Calculated properties

compound & system & functional & remark & d(O–Mg) [angstrom] & distance from surface O to the bonded C atom of the adsorbate [angstrom] \\
\hline
clean MgO(100) & surface O atom (bonded to Mg, and to C of the adsorbate; 2.0 Å above the adsorbate-free surface's top heavy atom) beside intact adsorbed Mo(CO)6, adsorbate coverage of 0.71 per nm² & r2SCAN+rVV10 & a bond of the surface opens & 2.10 & 1.24 \\